First-principles data

formula	space group	system	method	remark	result
Ba3Ga2Sb4	C2/m, monoclinic	-	HSE06 + spin-orbit coupling	-	S (undoped, highest-σ direction, 300 K) -26 μV K⁻¹; S (undoped, highest-σ direction, 600 K) -29 μV K⁻¹; S (undoped, highest-σ direction, 900 K) -32 μV K⁻¹; intrinsic Seebeck coefficient along the second most conductive axis at 300 K 17 μV K⁻¹; intrinsic Seebeck coefficient along the second most conductive axis at 600 K 38 μV K⁻¹; intrinsic Seebeck coefficient along the second most conductive axis at 900 K 54 μV K⁻¹
kesterite CZTS	-	-	HSE06 + spin-orbit coupling	-	intrinsic carrier concentration ni at T = 900 K 1.4e+16 per cm³
K3BAs2	C2/c, monoclinic	hole-type charge carriers	HSE06 + spin-orbit coupling	-	Seebeck coefficient S at T = 300 K and doping concentration 1e+18 cm⁻³ 504 μV K⁻¹; Seebeck coefficient S at T = 300 K and doping concentration 1e+19 cm⁻³ 309 μV K⁻¹; Seebeck coefficient S at T = 300 K and doping concentration 1e+20 cm⁻³ 139 μV K⁻¹; Seebeck coefficient S at T = 300 K and doping concentration 1e+21 cm⁻³ 58 μV K⁻¹
zinc selenite	Pbca, orthorhombic	at 300 kelvin	DFT (r2SCAN)	-	ω at 50% κph accumulation (100 nm grains) 51 cm-1; ω at 90% κph accumulation (100 nm grains) 130 cm-1
Y3MnAlS7	P6_3, hexagonal	at 300 kelvin	DFT (r2SCAN)	-	phononic part of the thermal conductivity for heat flow along the crystallographic a axis 1.6 W/m-K; κph ∥ b 1.6 W/m-K; κ_lat (c axis) 2.4 W/m-K
Zn4MnO5	P3m1, trigonal	-	r²SCAN+U	-	vibrational Helmholtz free energy at 50 K 58 meV atom⁻¹; vibrational Helmholtz free energy at 100 K 56 meV atom⁻¹; vibrational Helmholtz free energy at 200 K 45 meV atom⁻¹; vibrational Helmholtz free energy at 298 K 26 meV atom⁻¹; vibrational Helmholtz free energy at 600 K -71 meV atom⁻¹; vibrational Helmholtz free energy at 1000 K -255 meV atom⁻¹
Ca7SnN6	Ibam	-	DFT (r2SCAN)	without LO-TO splitting	highest phonon wavenumber at q = 0 (without LO–TO splitting) 693 cm-1
TaS4	C2/c, monoclinic	electron transport	r²SCAN + spin-orbit coupling	The undoped crystal's own electrons and holes change the coefficient by 10 μV/K or more up to 10¹⁸ per cm³ at 600 K and up to 10¹⁹ at 900 K, and the second set's often at heavier doping and lower temperature too. Those values hang on the gap, and on giving electrons and holes the same relaxation time. r2SCAN usually makes a gap too narrow. HSE06 gives these bands a gap of 1.29 eV	(S²σ/τ)_max at T = 300 K 9.9 ×10¹⁰ W/(m K² s); (S²σ/τ)_max at T = 600 K 29 ×10¹⁰ W/(m K² s); (S²σ/τ)_max at T = 900 K 42 ×10¹⁰ W/(m K² s)
ordered CuGaSe0.5S1.5	C2, monoclinic	hole-type charge carriers	HSE06 + spin-orbit coupling	-	(S²σ/τ)_max at T = 300 K 14 ×10¹⁰ W/(m K² s); (S²σ/τ)_max at T = 600 K 45 ×10¹⁰ W/(m K² s); (S²σ/τ)_max at T = 900 K 73 ×10¹⁰ W/(m K² s)
K2Cd2OSe2	C2/m, monoclinic	-	r²SCAN+rVV10	-	vibrational Helmholtz free energy at 50 K 25 meV atom⁻¹; vibrational Helmholtz free energy at 100 K 19 meV atom⁻¹; vibrational Helmholtz free energy at 200 K -6 meV atom⁻¹; vibrational Helmholtz free energy at 298 K -42 meV atom⁻¹; vibrational Helmholtz free energy at 600 K -196 meV atom⁻¹; vibrational Helmholtz free energy at 1000 K -460 meV atom⁻¹
YCu2InO4	P-3m1	holes	HSE06 + spin-orbit coupling	-	Seebeck coefficient S at T = 900 K and doping concentration 1e+18 cm⁻³ 873 μV K⁻¹; Seebeck coefficient S at T = 900 K and doping concentration 1e+19 cm⁻³ 675 μV K⁻¹; Seebeck coefficient S at T = 900 K and doping concentration 1e+20 cm⁻³ 476 μV K⁻¹; Seebeck coefficient S at T = 900 K and doping concentration 1e+21 cm⁻³ 278 μV K⁻¹
ordered AgInTe0.5S1.5	C2, monoclinic	inner-shell 3d5/2 electrons of Ag atoms	hybrid DFT (HSE06)	-	binding energy relative to the valence band maximum 365.06 eV
Ba3Mn2S6	I4/mmm, tetragonal	at 300 kelvin	r²SCAN+rVV10	-	median phonon mean free path for heat conduction 12 nm; median phonon group velocity (heat-carrying modes) 2.1 km/s; median lifetime of heat-carrying phonons 5.9 ps
damiaoite (PtIn2)	-	-	PBEsol + spin-orbit coupling	-	ħω_p 7.5 eV; root-mean-square Fermi velocity 1.09 ×10⁶ m/s; logarithmic moment ωln of the Eliashberg function 10 meV; root-mean-square phonon energy ħω_2 weighted by electron–phonon coupling 13 meV; λ⟨ω²⟩ 53 meV²; λ-weighted median phonon energy 12 meV
PtF4	P2/c	-	r²SCAN+rVV10	-	mean force-constant self-term for Pt 790 N/m; mean force-constant self-term for F 186 N/m
Ti3Sn7O20	Cmmm, orthorhombic	hole-type charge carriers	r²SCAN + spin-orbit coupling	-	max. power factor/τ (Seebeck magnitude ≥ 100 μV/K, T = 300 K) 3.8 ×10¹⁰ W/(m K² s)
Sr2LaPtO6	P2_1/c, monoclinic	at 600 kelvin	DFT (r2SCAN)	-	phononic part of the thermal conductivity for heat flow along the crystallographic a axis 1.3 W/m-K; κph ∥ b 1.3 W/m-K; κ_lat (c axis) 1.4 W/m-K
Sr2FeCrAsO3	P4/nmm, tetragonal	at 600 kelvin	DFT (r2SCAN)	-	median group velocity vg of the heat carriers in the direction of maximum thermal conductivity 2.1 km/s; median heat-carrier lifetime in the most thermally conductive direction 4.9 ps
In2SiF6	Fmmm, orthorhombic	-	r²SCAN+rVV10	-	nearest-neighbour Si–F distance 1.69 angstrom; nearest-neighbour In–F distance 2.47 angstrom
ordered Rb0.375K0.625H	R-3m, rhombohedral	at 300 kelvin	DFT (r2SCAN)	-	phononic part of the thermal conductivity for heat flow along the crystallographic a axis 2.1 W/m-K; κph ∥ b 2.1 W/m-K; κ_lat (c axis) 2.1 W/m-K
ordered InSe0.5S0.5	P3m1, trigonal	-	HSE06 + spin-orbit coupling	-	intrinsic electrical conductivity divided by the relaxation time at 600 K 0.00015 ×10¹⁸ per Ω m s; intrinsic electrical conductivity divided by the relaxation time at 900 K 0.0081 ×10¹⁸ per Ω m s
GeV2O4F2	Pnma, orthorhombic	-	r²SCAN+U	-	rms atomic displacement of germanium per Cartesian direction at 298 K 0.060 angstrom; rms atomic displacement of vanadium per Cartesian direction at 298 K 0.064 angstrom; rms atomic displacement of oxygen per Cartesian direction at 298 K 0.076 angstrom; rms atomic displacement of fluorine per Cartesian direction at 298 K 0.099 angstrom
KLi6TaO6	R-3m, rhombohedral	electron transport	HSE06 + spin-orbit coupling	-	Seebeck coefficient S at T = 600 K and doping concentration 1e+18 cm⁻³ -778 μV K⁻¹; Seebeck coefficient S at T = 600 K and doping concentration 1e+19 cm⁻³ -579 μV K⁻¹; Seebeck coefficient S at T = 600 K and doping concentration 1e+20 cm⁻³ -381 μV K⁻¹; Seebeck coefficient S at T = 600 K and doping concentration 1e+21 cm⁻³ -182 μV K⁻¹
delafossite CuScO2	R-3m	-	DFT (r2SCAN)	-	mean force-constant self-term for Cu 170 N/m; mean force-constant self-term for Sc 236 N/m; mean force-constant self-term for O 218 N/m